First-principles data

1. bare AlN(10-10), Cl atom (in Cl3Si; bonded to Si; Cl-Si 2.07 Å; one of 2 alike) of the adsorbed product of the step Si2Cl6 → SiCl3* + SiCl3* (SiCl3 = trichlorosilyl), coverage 1.08 per nm²: r2SCAN on r2SCAN+rVV10 geometries (remark: the product may have lower forms) ground-state Bader charge of Cl -0.74 e, Bader charge on core-ionised Cl, counting the hole's positive charge 0.01 e, number of electrons gained by the adsorbate on core-hole formation from Bader analysis, which overestimates the charge transfer 0.21
2. clean Ir(111) surface, Cl atom (bonded to W; Cl-W 2.35 Å) of intact adsorbed WCl6, coverage 0.98 per nm²: r2SCAN on r2SCAN+rVV10 geometries (remark: at best metastable, as a reacted form is lower) ground-state Bader charge of Cl -0.49 e
3. Mo(110) with one threefold-site O atom per two top-layer Mo atoms (2×1 periodicity), Cl atom (bonded to W; Cl-W 2.27 Å; one of 2 alike) of intact adsorbed WCl5, coverage 0.89 per nm²: r2SCAN on r2SCAN+rVV10 geometries (remark: partly dissociated, with a bond stretched by over 18%; at best metastable, as a reacted form is lower) ground-state Bader charge of Cl -0.47 e, full span of initial-state Cl 2p3/2 XPS shifts within the set of like atoms (highest − lowest) 0.24 eV
4. bare Cu(110), Cl atom (in ClH2Si; bonded to Si) of the adsorbed product of the step SiH2Cl2 → SiH2Cl* + Cl*, coverage 0.93 per nm²: r2SCAN on r2SCAN+rVV10 geometries (remark: the product may have lower forms) ground-state Bader charge of Cl -0.75 e, Bader charge on core-ionised Cl, counting the hole's positive charge -0.08 e, number of electrons gained by the adsorbate on core-hole formation from Bader analysis, which overestimates the charge transfer 0.65
5. hydroxylated m-HfO₂(1̄11) with terminal and bridging OH coverages of 2.3 and 2.3 nm⁻², Cl atom (in Cl3HMoO; bonded to Mo) of the adsorbed product of the step O-MoCl4* + H2O → O-MoCl3(OH)* + HCl (earlier: MoCl5 binds at O-H and loses Cl as HCl), coverage 0.76 per nm²: r2SCAN on r2SCAN+rVV10 geometries (remark: the product may have lower forms) ground-state Bader charge of Cl -0.53 e, Bader charge on core-ionised Cl, counting the hole's positive charge 0.10 e, number of electrons gained by the adsorbate on core-hole formation from Bader analysis, which overestimates the charge transfer 0.31